1. Ta2Pd in No. 129: HSE06 (remark: doubtful: it includes the strain energy of another functional's geometry) formation energy -0.35 eV per atom